Co (Fm-3m), free-standing 0.61 nm diameter [110] nanowire, 7 atoms per repeat by r2SCAN on rescaled PBEsol geometries (remark: a lower magnetic state may have been missed) → density of states at the Fermi level 0.859 states/(eV atom)
Al3Sc intermetallic (Pm-3m, cubic), randomly placed interstitial C atoms, c = 12.0/100 per lattice site by GGA-PBEsol → density of states at the Fermi level 0.36 states/(eV atom)
Cu (Fm-3m), free-standing 1.68 nm diameter [100] nanowire, 69 atoms per repeat by RPBE on rescaled r2SCAN geometries → density of states at the Fermi level 0.341 states/(eV atom)
Mo (Im-3m), randomly placed interstitial H atoms, 6.0 per 100 lattice sites by GGA-PBEsol → density of states at the Fermi level 0.61 states/(eV atom)
Os (P6_3/mmc, hexagonal), free-standing 0.43 nm thick (0001) film, 2-layer slab by RPBE on rescaled r2SCAN geometries → density of states at the Fermi level 1.11 states/(eV atom)
NiAl intermetallic (Pm-3m, cubic), free-standing 3.04 nm thick (110) film, 15-layer slab by PBEsol on rescaled r2SCAN geometries → density of states at the Fermi level 0.424 states/(eV atom)
nickel silicide NiSi2 (Fm-3m, cubic), randomly placed Ni vacancies, defect-to-lattice-site ratio 12.1:100, corresponding to 36% of the nickel positions by r2SCAN on PBEsol geometries → density of states at the Fermi level 0.29 states/(eV atom)
cobalt silicide CoSi2 (Fm-3m, cubic), randomly placed P atoms on Si sites, defect-to-lattice-site ratio 12.1:100, corresponding to 18% of the silicon positions by r2SCAN on PBEsol geometries → density of states at the Fermi level 0.26 states/(eV atom)
Ru (P6_3/mmc, hexagonal), free-standing 0.94 nm thick (10-10) film, atomic layers: 8, termination: Ru (both surfaces), as-cut outer layer spacing: 0.78 Å by PBEsol on rescaled r2SCAN geometries (remark: functionals differ widely on its moments) → density of states at the Fermi level 1.24 states/(eV atom)
tantalum nitride Ta2N (P-3m1, trigonal), randomly placed Al atoms on Ta sites, defect-to-lattice-site ratio 12.1:100, corresponding to 18% of the tantalum positions by LDA on PBEsol geometries → density of states at the Fermi level 0.34 states/(eV atom)
ruthenium silicide RuSi (Pm-3m, cubic), randomly placed Si atoms on Ru sites, defect-to-lattice-site ratio 2.8:100, corresponding to 6% of the ruthenium positions by r2SCAN on PBEsol geometries → density of states at the Fermi level 0.21 states/(eV atom)
HfAl intermetallic (Cmcm, orthorhombic), randomly placed Al vacancies, defect-to-lattice-site ratio 6.2:100, corresponding to 12% of the aluminum positions by LDA on PBEsol geometries → density of states at the Fermi level 0.73 states/(eV atom)
RuAl intermetallic (Pm-3m, cubic), randomly placed Ru atoms on Al sites, defect-to-lattice-site ratio 11.8:100, corresponding to 24% of the aluminum positions by LDA on PBEsol geometries (remark: run without spin, though such a defect may be magnetic) → density of states at the Fermi level 0.81 states/(eV atom)
rhodium silicide RhSi (P2_13, cubic), free-standing 0.84 nm diameter [100] nanowire, 20 atoms per unit cell, composition Rh10Si10 by r²SCAN → density of states at the Fermi level 0.412 states/(eV atom)
tungsten silicide WSi2 (I4/mmm, tetragonal), randomly placed P atoms on Si sites, defect-to-lattice-site ratio 12.2:100, corresponding to 18% of the silicon positions by GGA-PBEsol → density of states at the Fermi level 0.23 states/(eV atom)
molybdenum phosphide MoP (P-6m2, hexagonal), free-standing 0.8 nm thick (0001) film, 5 atomic layers thick, Mo-terminated top and bottom, top side covered with 5.5 ordered Cl adatoms per nm² by PBEsol on rescaled r2SCAN geometries → DOS(E_F) normalised by the number of atoms in the conductor 1.05 states/(eV atom)
non-crystalline TiC, quenched from the melt by GGA-PBEsol (remark: some light atoms bonded to each other; not fully relaxed; a learned potential made the glass) → density of states at the Fermi level 0.44 states/(eV atom), energy above the Fm-3m crystal 0.481 eV/atom
cobalt silicide CoSi (P2_13, cubic), free-standing 0.88 nm thick (100) film, thickness 16 atomic layers, two mixed Co/Si surfaces, each cut 0.87 Å above the underlying Co/Si layer by PBEsol + non-self-consistent spin-orbit coupling on rescaled r2SCAN geometries (remark: functionals differ widely on its moments) → density of states at the Fermi level 0.840 states/(eV atom)
W (Im-3m), free-standing 2.92 nm thick (110) film, 13 atomic layers by r²SCAN → density of states at the Fermi level 0.478 states/(eV atom)
MoSi2 (I4/mmm), free-standing 0.47 nm diameter [110] nanowire, 6 atoms per repeat, as Mo2Si4 by PBEsol + non-self-consistent spin-orbit coupling on rescaled r2SCAN geometries (remark: partly reconstructed from the ideal cut; functionals differ widely on its moments; its moments gain little, and may vanish with more k-points) → density of states at the Fermi level 0.584 states/(eV atom)
titanium silicide TiSi2 (Fddd, orthorhombic), free-standing 0.81 nm diameter [010] nanowire, axes chosen so that a < b < c, 30-atom Ti10Si20 repeat unit by RPBE on rescaled r2SCAN geometries (remark: partly reconstructed from the ideal cut; functionals differ widely on its moments) → density of states at the Fermi level 0.447 states/(eV atom)
Rh (Fm-3m, cubic), free-standing 1.21 nm thick (110) film, 9 layers of atoms, upper face decorated with ordered oxygen adatoms at an areal density of 9.8 nm⁻² by PBEsol on rescaled r2SCAN geometries (remark: functionals differ widely on its moments) → DOS(E_F) normalised by the number of atoms in the conductor 1.59 states/(eV atom)
Mo2N (I41/amd), free-standing 0.48 nm diameter [001] nanowire, 12 atoms per repeat, as Mo8N4 by RPBE on rescaled r2SCAN geometries → density of states at the Fermi level 0.738 states/(eV atom)
Ag (Fm-3m, cubic), free-standing 0.98 nm diameter [111] nanowire, 31 atoms in one repeat length by PBEsol on rescaled r2SCAN geometries → density of states at the Fermi level 0.411 states/(eV atom)
IrAl intermetallic (Pm-3m, cubic), randomly placed interstitial N atoms, 2.8 defects per 100 lattice sites, starting position selected by DFT screening by r2SCAN on PBEsol geometries (remark: the interstitials may not be on their most stable site; many interstitials left their starting site) → density of states at the Fermi level 0.16 states/(eV atom)
nickel silicide NiSi (Pnma, orthorhombic), free-standing 1.11 nm thick (001) film, 16-atomic-layer slab, Si-terminated on both sides, unrelaxed spacing of 0.59 Å to the subsurface Ni layer by PBEsol on rescaled r2SCAN geometries → density of states at the Fermi level 0.380 states/(eV atom)
CuAl intermetallic (C2/m, monoclinic), randomly placed Al atoms on Cu sites, defect-to-lattice-site ratio 6.0:100, corresponding to 12% of the copper positions by LDA on PBEsol geometries → density of states at the Fermi level 0.25 states/(eV atom)
tantalum arsenide TaAs (I4_1md, tetragonal), free-standing 0.45 nm thick (112) film, thickness: 4 atomic layers, surfaces: nonequivalent, top termination: Ta by PBEsol + non-self-consistent spin-orbit coupling on rescaled r2SCAN geometries → density of states at the Fermi level 0.0959 states/(eV atom)
Al (Fm-3m, cubic), free-standing 1.83 nm thick (110) film, 13-layer slab by RPBE on rescaled r2SCAN geometries → density of states at the Fermi level 0.430 states/(eV atom)
ruthenium silicide Ru2Si (Pnma, orthorhombic), randomly placed Si atoms on Ru sites, defect-to-lattice-site ratio 6.2:100, corresponding to 9% of the ruthenium positions by LDA on PBEsol geometries → density of states at the Fermi level 0.67 states/(eV atom)
Ir (Fm-3m, cubic), free-standing 1.78 nm thick (111) film, 8 layers of atoms, upper face decorated with ordered oxygen adatoms at an areal density of 7.8 nm⁻² by RPBE on rescaled r2SCAN geometries → DOS(E_F) normalised by the number of atoms in the conductor 1.13 states/(eV atom)
tantalum phosphide TaP (I4_1md, tetragonal), free-standing 0.66 nm thick (100) film, 4-layer slab by PBEsol + non-self-consistent spin-orbit coupling on rescaled r2SCAN geometries → density of states at the Fermi level 0.459 states/(eV atom)